Computed values

We ran MS-PBEl on CdI2-type vanadium ditelluride (FM spin arrangement) and found that its magnetic moment is 0.44 μB per atom.